Calculated properties

isolated neutral As–Ta diatomic system, lowest electronic state found, classical scattering by the repulsive part of the potential, by centre-of-mass energy; scalar-relativistic ωB97M-V (remark: not checked against measurements); transport cross-section σ_tr at E = 100 eV 4.69 Å²; transport cross-section σ_tr at E = 300 eV 2.99 Å²; transport cross-section σ_tr at E = 1000 eV 1.69 Å²; transport cross-section σ_tr at E = 3000 eV 0.947 Å²
amorphous InGaZnO₄ with 6.9×10¹⁴ OH/cm², MoO2Cl2 adsorbed on a full inhibitor layer of (dimethylamino)trimethylsilane (bound by SiMe3(NMe2) + H* → SiC3H9* + C2H7N; 3.4 per nm²), less one molecule per cell,, 1.16 nm² cell; HSE06-D3(BJ)//r2SCAN+rVV10 (remark: not checked against measurements; one patch of a glass that a learned potential made; the slab has a lower form); molecular adsorption energy (negative if bound) -1.55 eV
alpha-Al₂O₃, substitutional F on the O site (FO), charge 0, spin 1/2, about C2 symmetry, nucleus: Al with 6 O at 1.86 to 1.99 Å, 3.51 Å from the atom with the most spin, mean of 2 alike; r2SCAN on HSE06 geometries (remark: this charge is never the stable one; the isotropic part lacks core polarization); ²⁷Al isotropic hyperfine coupling constant 20.3 MHz; axial hyperfine coupling constant b of ²⁷Al with A∥ = a + 2b 0.58 MHz
the gas-phase reaction ScCp2(nPr) → ScCp2 + nPr; a collision-limit estimate on ωB97M-V//PBE0-D3(BJ) (remark: not checked against measurements); log10 of the upper-bound first-order rate constant (s⁻¹) in the high-pressure limit at 200 °C -6.5; log10 of the upper-bound first-order rate constant (s⁻¹) in the high-pressure limit at 300 °C -1.8; log10 of the upper-bound first-order rate constant (s⁻¹) in the high-pressure limit at 400 °C 1.5
gaseous Si(OMe)3(OCH2CF3), name: trimethoxy(2,2,2-trifluoroethoxy)silane; B2GP-PLYP-D3(BJ)//ωB97X-D3(BJ) (remark: not checked against measurements); vertical ionization energy 10.67 eV; adiabatic ionization potential 9.85 eV
Cu self-adatom on Cu(100) with 25 at.% Pt in the outermost layer; r2SCAN+rVV10 (remark: this method missed its lab check on metal adatoms; the added element's arrangement is assumed); adatom binding energy relative to the free atom (negative = bound) -3.516 eV
SiBrI* → SiBr* + I* on the Si-terminated NbSi₂(101̄2) surface; harmonic transition-state theory on r2SCAN+rVV10//rev-vdW-DF2 (remark: the same calculation in rev-vdW-DF2 missed its lab check on barriers; the saddle has no imaginary mode on a rigid slab; the surface itself rearranges); lg(k_fwd/s⁻¹) at 200 °C 13.0; lg(k_fwd/s⁻¹) at 300 °C 13.1; lg(k_fwd/s⁻¹) at 400 °C 13.1; log10 of the site-normalized backward rate constant in s⁻¹ at unit coverages, 300 °C 3.6
Ge in place of one Al atom 2.8 Å below the Al-terminated RuAl(100) surface; rev-vdW-DF2; height h of Ge above the top atoms of the bare surface -2.82 Å; Ge displacement from the ideal lattice site 0.00 Å; distance from the germanium atom to its nearest ruthenium neighbor 2.55 Å; distance from the germanium atom to its nearest aluminum neighbor 2.86 Å; QTAIM charge of Ge 0.25 e; largest host-lattice atomic displacement u_max 0.05 Å
amorphous indium zinc oxide with an atomic In:Zn ratio of 1:3, Zn atom (bonded to 3 O; to 4 O without the defect; 2.13 Å from the defect) at an O vacancy holding one H (charge -1; as H on metal; the missing O was bonded to 1 In and 3 Zn; nearest metals In at 1.4 Å, Zn at 1.8 Å, Zn at 2.1 Å, Zn at 2.7 Å and Zn at 3.3 Å); r2SCAN meta-GGA (remark: such values missed their lab check; a learned potential made the glass; it may ionize in a larger cell; metals trap two of the electrons, and in HSE06 such forms are almost never as stable as charge +1); ⁶⁷Zn quadrupole coupling constant (C_Q) 28.3 MHz; EFG asymmetry parameter η 0.57
Y,Ta-codoped polar orthorhombic ZrO₂ (Pca2₁) with 6.25% Y and 6.25% Ta on the cation sites, (001) film at +2% biaxial strain, one quasi-random Zr28Y2Ta2O64 cell; r2SCAN+rVV10 (remark: not checked against measurements); calculated bandgap energy (counting any defect levels) 4.17 eV
gaseous SiCl4(NCMe), NCMe: acetonitrile; PBE0-D3(BJ); shortest centre–ligand Si–Cl bond length 2.011 Å; longest Si–Cl coordination distance at the Si center 2.024 Å; interatomic distance between the central silicon atom and the nitrogen atom of the ligand 3.934 Å; IAO partial charge of the central Si atom 1.13 e; central-atom Si charge from Bader charge analysis 2.96 e
cubic Y₂O₃ (Ia3̄), native O interstitial (Oᵢ), charge -1, spin 1/2, about C1 symmetry; PBEsol on HSE06 geometries (remark: this charge is never the stable one); net spin magnetization summed over all O sites 1.00 electrons; net spin magnetization summed over all Y sites 0.00 electrons
RhCl₃* + Zn* → RhCl₂* + ZnCl* on Rh(111); RPBE//rev-vdW-DF2 (remark: this method puts whole depositions too far uphill); reaction energy with each species adsorbed separately -0.55 eV
isolated slab of 10 cation layers cleaved from bulk rutile TiO₂ (P42/mnm) along the (001) plane, 2×2 cell, with 2 H2O taken up on each face per 84 Å² cell; r2SCAN+rVV10 (remark: not checked against measurements); avg. bond length of surface O (CN = 2) 1.83 Å; mean Bader charge of 2-coordinate oxygen at the surface -1.10 e; average bond length d_avg between surface OH and its 1 coordinating cation 1.83 Å; average Bader charge on surface OH species coordinated to 1 metal atom -0.57 e
clean W(110) surface, C atom (in C4H9S; bonded to 3 H and C) of reacted BuSH (split into C4H9S (on W) and H (on W)), coverage 0.88 per nm²; r2SCAN+rVV10 (remark: other products may be lower); bond distance R(C–H) 1.09 Å; interatomic distance between bonded C atoms 1.52 Å; height h above the top non-H atom of the adsorbate-free slab 3.9 Å
BO_ads → B_ads + O_ads on the (211) surface of iridium; rev-vdW-DF2 (remark: the barrier may be too low, as DFT didn't follow the whole path); d(B–O) at the transition state for the bond being cleaved 2.40 Å; TS imaginary mode frequency with a frozen slab (absolute value) 147 1/cm; net Bader charge on the adsorbate in the activated complex -0.35 e; zero-point energy correction to the forward activation energy -0.02 eV
zincblende AlP (F4̄3m), substitutional Sb on the Al site (SbAl), neutral, 1e20 defects/cm³; r2SCAN + T-matrix and Boltzmann transport (remark: this method missed its lab check); mean phonon-defect scattering rate τ⁻¹ at 1 THz from the force-constant perturbation V_K alone 4.7 ns⁻¹; mean phonon-defect scattering rate τ⁻¹ at 1.5 THz from the force-constant perturbation V_K alone 71 ns⁻¹; mean phonon-defect scattering rate τ⁻¹ at 2 THz from the force-constant perturbation V_K alone 740 ns⁻¹; mean phonon-defect scattering rate τ⁻¹ at 3 THz from the force-constant perturbation V_K alone 120 ns⁻¹; mean phonon-defect scattering rate τ⁻¹ at 4 THz from the force-constant perturbation V_K alone 110 ns⁻¹; mean phonon-defect scattering rate τ⁻¹ at 6 THz from the force-constant perturbation V_K alone 63 ns⁻¹
the gas-phase dissociative ionization e⁻ + CrO2F2 → CrO2F + F⁺ + 2 e⁻; CCSD(T)//ωB97X-D3(BJ) (remark: not checked against measurements; some of this molecule's thresholds have a large triples correction; spin-contaminated); thermochemical threshold E_th(0 K) 22.08 eV
HfO₂ (Pca2₁), (011) film at +2% biaxial strain; DFT (PBEsol) (remark: not checked against measurements); a 5.333 Å; b 5.023 Å; c-axis lattice parameter 5.060 Å
amorphous SiO₂ with a surface OH concentration of 4.1 × 10¹⁴ cm⁻², etch step (*O)3SiCl + HF(g) → (*O)2SiClF + *OH (HF breaking the Si-O back bond), at the Si that starts bonded to O at 1.61, O at 1.63, O at 1.64 and Cl at 2.01 Å, whose 1.64 Å bond breaks, 1.45 nm² cell; HSE06-D3(BJ)//r2SCAN+rVV10 with a ωB97M-V cluster correction (remark: not checked against measurements; one patch of a glass that a learned potential made; one site of one small amorphous model; the surface is metastable, as it has a lower form); pre-reaction adsorption energy (negative = favorable) -0.63 eV; ΔE_rxn from isolated reactants to product -1.18 eV
the gas-phase reaction W(NtBu)2(NMe2)2 → W(NtBu)2H(NMe2) + MeN=CH2; ωB97M-V//PBE0-D3(BJ) (remark: not checked against measurements); ΔrH(298 K) 151.6 kJ/mol; G(products) − G(reactants) at 298 K and 1 bar 100 kJ/mol; G(products) − G(reactants) at 500 K and 1 bar 63 kJ/mol; G(products) − G(reactants) at 700 K and 1 bar 26 kJ/mol
gas-phase dissociative ionization e⁻ + Zr(NEtMe)2 → Zr(NEtMe)⁺ (rearranged) + NEtMe + 2 e⁻; ωB97M-V//ωB97X-D3(BJ) (remark: not checked against measurements; a ground state's spin is unsure; spin-contaminated); thermochemical threshold E_th(0 K) 9.43 eV
breaking of the Si–H bond in SiH₃-H by aqueous HF₂⁻, 3 further explicit waters, etchant at 1 mol/L, associative path; ωB97M-V/C-PCM//B3LYP-D4 (remark: this method missed its lab check; the change with temperature is unreliable); log₁₀(k_TST/s⁻¹) per bond (80 °C, [etchant] = 1 M) 1.3
gas-phase reaction Co(acac)(C4H6) → Co(acac) + butadiene, C4H6: butadiene, acac: acetylacetonato; a collision-limit estimate on CCSD(T)//PBE0-D3(BJ) (remark: not checked against measurements; a ground state's spin is unsure; a large T1 diagnostic; the program warned about an electronic state); log10 of the upper-bound first-order rate constant (s⁻¹) in the high-pressure limit at 200 °C -8.3; log10 of the upper-bound first-order rate constant (s⁻¹) in the high-pressure limit at 300 °C -3.5; log10 of the upper-bound first-order rate constant (s⁻¹) in the high-pressure limit at 400 °C -0.1
*SiI₂N(C(CH₃)(NCH₃))(CH₃) → *Me-amd + *SiI₂ on RuSi(110) (CsCl type, Ru/Si-term.), Me-amd: N,N'-dimethylacetamidinate; rev-vdW-DF2 (remark: this method missed its lab check; further bonds break past the saddle); activation energy from the adsorbed reactant 0.44 eV
diamond (C), Cr on a lattice site (CrC), neutral, 2 unpaired electrons; r2SCAN + T-matrix and Boltzmann transport (remark: this method missed its lab check; leaves out scattering by the defect's spin or reorientation; rough, as it's largely extrapolated to long waves); lattice thermal conductivity κ_L (300 K, 1e21 defects/cm³) 176 W/(m·K)
non-crystalline In–Ga–Zn oxide with [In]:[Ga]:[Zn] = 1:1:4, Ga atom (with a share of the trapped electrons; neighbours O at 2.01, 2.03 and 2.05 Å; nearest metal Zn at 2.62 Å; 1.45 Å from the defect) at an O vacancy (charge 0; the missing O was bonded to 1 In, 1 Ga and 1 Zn; nearest metals Ga at 1.4 Å, Zn at 1.5 Å, In at 2.8 Å, Ga at 3.3 Å and Zn at 3.5 Å); r2SCAN meta-GGA (remark: a learned potential made the glass); excess s-electron population in the atomic sphere over that of the same atom in the absence of the defect 0.16
isolated neutral Li–Pt diatomic system, lowest electronic state found, relative to the separate atoms; scalar-relativistic Hartree-Fock (remark: not checked against measurements); interaction energy at a separation of 0.4 Å 730.8 eV; interaction energy at a separation of 0.45 Å 522.9 eV; interaction energy at a separation of 0.5 Å 381.3 eV; interaction energy at a separation of 0.6 Å 213.6 eV
gas-phase silylation InCp + SiH4 → In(SiH3) + CpH; ωB97X-D3(BJ); change in entropy from reactants to products at 298 K and 1 bar 41.3 J/(mol K); ΔZPE of reaction 3.9 kJ/mol
beta-Ga₂O₃ (C2/m) containing 3.2×10²¹ germanium atoms per cubic centimeter in place of 8.33% of its gallium atoms, periodic array of neutral dopants, site beside 4 O, at the undoped r2SCAN lattice, site symmetry m, no spin-orbit coupling; LAK on r2SCAN geometries (remark: the same calculation in HSE06 missed its lab check; another form is close in energy, and other methods may prefer it); increase in the optical gap ΔE_g,opt (undoped host, rigid bands, equal electron density) 1.893 eV; optical effective mass m*_opt from rigidly filling the undoped host's conduction band with as many electrons 0.587 mₑ; bare plasma frequency ω_p of the pristine host under rigid-band n-type doping to the same carrier density 2.73 eV
non-crystalline In–Ga–Zn oxide with [In]:[Ga]:[Zn] = 2:1:1, In atom (bonded to 5 O; 3.89 Å from the defect) at an O vacancy (charge +2; the missing O was bonded to 1 In, 1 Ga and 2 Zn; nearest metals Zn at 1.9 Å, Ga at 2.0 Å, In at 2.0 Å, Zn at 2.7 Å and Zn at 3.7 Å); r2SCAN meta-GGA (remark: such values missed their lab check, which had only other elements; a learned potential made the glass; includes a lasting rearrangement of the glass); quadrupole coupling constant C_Q of ¹¹⁵In -267 MHz; EFG asymmetry parameter η 0.38
ullmannite-type PdSbS, r2SCAN structure; r2SCAN + SOC; ballistic conductance per unit area across the (001) plane 0.220 ×10¹⁵ S/m²; ballistic conductance per unit area across the (110) plane 0.215 ×10¹⁵ S/m²; ballistic conductance per unit area across the (111) plane 0.214 ×10¹⁵ S/m²